Calculations on Al$_{Sn}$ in Ag$_{2}$MnSnS$_{4}$ (I$\bar{4}$) (site fraction 1/4) with r2SCAN yield a substitution energy E$_{sub}$ of -1.33 eV.
With rev-vdW-DF2, we obtain for Se substituting for Bi in Li2Ba2SbBi (P-6m2) (1 in 4) a substitution energy E$_{sub}$ of -1.01 eV.
Calculations on Cu$_{Zn}$ (5-fold site) in Sr$_{2}$ScPt$_{4}$Zn$_{3}$ (C222) (site fraction 1/9) with r2SCAN yield a substitution energy E$_{sub}$ of 0.74 eV.
Calculations on Sr substituting for Rb in RbCu2I3 (Pnma) (1 in 8) with PET-MAD-S 1.6+D3(BJ) (machine-learned potential) yield a substitution energy E$_{sub}$ of -0.52 eV.
With r²SCAN-L, we obtain for Ag$_{Mg}$ (13-fold site) in Mg$_{2}$Hf$_{2}$Pt$_{3}$ (R3m) (site fraction 1/8) (remark: doubtful: it includes the strain energy of another functional's geometry) a substitution energy E$_{sub}$ of 1.12 eV.
With OFR2, we obtain for Mn substituting for Rh in RhTaO4 (P2/c) (1 in 4) (remark: doubtful: it includes the strain energy of another functional's geometry) a substitution energy E$_{sub}$ of -2.39 eV.
With PBEsol, we obtain for Au$_{Ir}$ in IrCoPt (I4mm) (site fraction 1/18) a substitution energy E$_{sub}$ of 0.55 eV.
With rev-vdW-DF2, we obtain for Al$_{Mo}$ in gamma-molybdenum monocarbide (site fraction 1/18) (remark: doubtful: it includes the strain energy of another functional's geometry) a substitution energy E$_{sub}$ of 2.81 eV.
With HSE06, we obtain for Au$_{Zr}$ in monoclinic zirconium dioxide (site fraction 1/8) a substitution energy E$_{sub}$ of 13.32 eV.
Calculations on Al substituting for Ga (next to 6 Ga, 6 Pd and 1 Pt) in PtPd3Ga4 (R3) (1 in 16) with PBEsol yield a substitution energy E$_{sub}$ of -0.50 eV.
With optB88-vdW, we obtain for W$_{Ag}$ in orthorhombic AgCNS (site fraction 1/8) (remark: doubtful: it includes the strain energy of another functional's geometry) a substitution energy E$_{sub}$ of 3.68 eV.
Calculations on S$_{P}$ in TaP (tantalum phosphide) (I4$_{1}$md) (site fraction 1/18) with HSE06 (remark: doubtful: it includes the strain energy of another functional's geometry) yield a substitution energy E$_{sub}$ of 0.16 eV.
Calculations on Sc$_{Cd}$ in chalcopyrite cadmium germanium phosphide (site fraction 1/8) with LDA (remark: doubtful: it includes the strain energy of another functional's geometry) yield a substitution energy E$_{sub}$ of -0.76 eV.
Calculations on In substituting for Bi (site 4 of 4) in Bi8Te3 (C2/m) (1 in 24) with r²SCAN+rVV10 (remark: doubtful) yield a substitution energy E$_{sub}$ of 0.58 eV.
Calculations on Pt substituting for Ru in RuNi3Al4 (Cmmm) (1 in 4) with SevenNet-l3i5 (machine-learned potential) yield a substitution energy E$_{sub}$ of -0.17 eV.
Calculations on Sb substituting for Bi in Cs4Au2AsBi (Amm2) (1 in 4) with HSE06 yield a substitution energy E$_{sub}$ of -0.32 eV.
With PBEsol, we obtain for Ni$_{As}$ (site 1 of 3) in Mo$_{4}$As$_{3}$P (Pm) (site fraction 1/12) a substitution energy E$_{sub}$ of 1.44 eV.
Calculations on Ge$_{Ga}$ in InGa$_{2}$AlP$_{4}$ (P$\bar{4}$2m) (site fraction 1/8) with PBEsol yield a substitution energy E$_{sub}$ of 1.56 eV.
Calculations on Mo substituting for Nb in NbPdCu4 (F-43m) (1 in 4) with HSE06 (remark: doubtful: it includes the strain energy of another functional's geometry) yield a substitution energy E$_{sub}$ of 1.83 eV.
With PBEsol, we obtain for In substituting for Zn (site 2 of 2) in CdHgZn2Se4 (P1) (1 in 8) a substitution energy E$_{sub}$ of 0.81 eV.
With PET-OMat-S (machine-learned potential), we obtain for Sb$_{Ge}$ in La$_{3}$In$_{4}$Ge (I4/mcm) (site fraction 1/4) a substitution energy E$_{sub}$ of -0.83 eV.
Calculations on Cu$_{Cr}$ in CrPt$_{6}$In (P4/mmm) (site fraction 1/4) with MACE-MPA-0 (machine-learned potential) yield a substitution energy E$_{sub}$ of 0.52 eV.
Calculations on Bi$_{Si}$ (next to 4 Si and 4 Zr) in ZrSi$_{2}$ (zirconium disilicide) (C2/c) (site fraction 1/20) with OFR2 (remark: doubtful: it includes the strain energy of another functional's geometry) yield a substitution energy E$_{sub}$ of 1.65 eV.
With r2SCAN, we obtain for As$_{P}$ (site 1 of 3) in In$_{3}$Ga$_{2}$P$_{5}$ (C2) (site fraction 1/15) a substitution energy E$_{sub}$ of 0.06 eV.
With HSE06, we obtain for Nb substituting for Ta in Ta2VO6 (P42/mnm) (1 in 8) (remark: not the ground state) a substitution energy E$_{sub}$ of 0.73 eV.
With mBEEF, we obtain for Sb$_{Si}$ in Co$_{3}$Si$_{2}$ (P$\bar{3}$m1) (site fraction 1/12) (remark: doubtful: it includes the strain energy of another functional's geometry) a substitution energy E$_{sub}$ of 2.18 eV.
With r²SCAN+SOC, we obtain for Al$_{Si}$ in Zr$_{5}$Si$_{3}$ (P$\bar{3}$1m) (site fraction 1/18) (remark: doubtful: it includes the strain energy of another functional's geometry) a substitution energy E$_{sub}$ of 1.22 eV.
Calculations on Fe$_{Ge}$ in GeS$_{2}$ (germanium(IV) sulfide) (I$\bar{4}$2d) (site fraction 1/16) with r²SCAN+rVV10 yield a substitution energy E$_{sub}$ of 1.13 eV.
With r2SCAN, we obtain for P substituting for O (site 1 of 2) in BaRh4O8 (R-3m) (1 in 16) a substitution energy E$_{sub}$ of 1.91 eV.
With optB88-vdW, we obtain for In$_{Ge}$ (site 4 of 4) in Sn$_{5}$Ge$_{7}$ (P$\bar{4}$m2) (site fraction 1/14) a substitution energy E$_{sub}$ of 0.34 eV.
With TM, we obtain for Se$_{P}$ in wurtzite-derived Mg$_{2}$PN$_{3}$ (site fraction 1/6) (remark: doubtful: it includes the strain energy of another functional's geometry) a substitution energy E$_{sub}$ of 6.56 eV.
Calculations on Cu substituting for Co in VCo2Pt (P4/mmm) (1 in 16) with SevenNet-l3i5 (machine-learned potential) yield a substitution energy E$_{sub}$ of 0.49 eV.